## fragmentation of gas-phase SiH2(CO)⁺ to CO⁺ and neutral SiH2
ωB97M-V//ωB97X-D3(BJ) results
remark: not checked against measurements
dissociation energy at 0 K: 6.69 eV

## gaseous PhCF3, name: trifluoromethylbenzene
binary-encounter-Bethe (BEB) theory on Hartree-Fock orbitals with an ωB97M-V threshold results
remark: not checked against measurements
electron energy at the peak of the ionization cross section: 90 eV

## HF2⁻-induced gallium–nitrogen bond scission in [Ga(OH)3–NH2]⁻(aq) (a molecular model of GaN under basic conditions), with 3 extra explicit water molecules and 1 M etchant, route where the new group first attaches to the metal
r2SCAN-D4/SMD//B3LYP-D4 results
remark: this method missed its lab check; continuum solvation is poor at so high a charge; the metal has fewer neighbors than in many solids, so may react far more easily than its film; the metal may hold too few waters; ωB97M-V's barriers on metals are below measured ones
Gibbs energy barrier at 25 °C (largest rise from the reactants or any minimum reached first): 20.1 kJ/mol
log10 of the Eyring rate per bond in s⁻¹ (25 °C, 1 mol/L of etchant): 9.3

## CoSi2 (Fm-3m), free-standing 0.75 nm thick (110) film, 4 atomic layers, with 5 N atoms/nm² adsorbed in an ordered layer on the top face, 300 K, current along [1-10]
RPBE on rescaled r2SCAN geometries results
remark: not checked against measurements
ballistic conductance per width (Fermi level shifted by -0.2 eV): 5.20 G₀/nm
ballistic conductance per width (Fermi level shifted by -0.1 eV): 5.59 G₀/nm
ballistic conductance per width (Fermi level shifted by +0.1 eV): 5.92 G₀/nm
ballistic conductance per width (Fermi level shifted by +0.2 eV): 4.94 G₀/nm